Calculations on hydrogen in an interstitial position next to a carbon dopant on an oxygen site in α-aluminum(III) oxide (space group R-3c) (charge +3, atom: C with 1 H at 1.06 Å, 2 O at 1.47 to 1.51 Å and 2 Al at 2.14 to 2.25 Å, part of the defect) with HSE06 ΔSCF on r²SCAN geometries (remark: such values missed their lab check) yield a C 1s core-level shift with respect to C_Al in the +1 charge state of -3.58 eV.
With DD-RSH-CAM, we obtain for a phosphorus dopant on a silicon site in sinoite (disilicon dinitride oxide) a nearest-neighbour distance dNN of P (neighbour: O), charge +1 of 1.54 angstrom, a magnitude of the P displacement from its lattice site for defect charge +1 of 0.04 angstrom, a nearest-neighbour distance dNN of P (neighbour: O), charge -1 of 1.58 angstrom and a magnitude of the P displacement from its lattice site for defect charge -1 of 1.18 angstrom.